Pt_Ni in trigonal As₂HfNi₂ (P3̄m1) (1 in 12) was studied in PBEsol+DMFT, where its long-time d-shell moment in the paramagnet (maximum over sites) equals 0.063 μ_B and its largest instantaneous d-shell magnetic moment equals 0.995 μ_B. the (112̄0) rhombohedral Mo₃Ti₂ surface (R3̄m) (13.2 Å film) was studied in EAM (force field), where its surface energy per unit area equals 1.81 J m⁻². Within DFT (LDA), Cl_O (next to 2 Al, 1 Fe and 1 Mg) in orthorhombic AlFeMgO₄ (Imma) (1 in 16) (remark: doubtful) is found to have a net spin magnetization integrated over the cell of 0.038 μ_B and a highest spin moment of any atom of 3.780 μ_B. Within DFT-r2SCAN, monoclinic FK₂N₂ (C2/m) is found to have an a-axis lattice constant of 6.946 Å, a b-axis length of 3.785 Å, a lattice parameter c of 7.543 Å, a theoretical density of 2.270 g/cm3, a mean nearest-neighbour (NN) spacing of 2.065 Å and an angle between the a and c axes of the conventional cell of 112.6 degrees. Within rev-vdW-DF2, trigonal PdScSi (P31m) is found to have a density of electronic states g(E) within roughly 0.4 eV on either side of the Fermi level of 0.546 states/eV per atom. Within rVV10, V_Zr[0] (site 1 of 2) in monoclinic Te₈TiZr₃ (C2/m) (24-atom cell) is found to have a density of electronic states g(E) within roughly 0.4 eV on either side of the Fermi level of 0.591 states/eV per atom. the (110) monoclinic F₃InTl surface (C2/m) (8.4 Å film) was studied in vdW-DF-cx, where its theoretical Eg equals 2.69 eV. Co_B in c-boron nitride (3.7% Co) was studied in DFT-PBEsol, where its net spin magnetization integrated over the cell equals 2 μ_B and its highest spin moment of any atom equals 1.244 μ_B.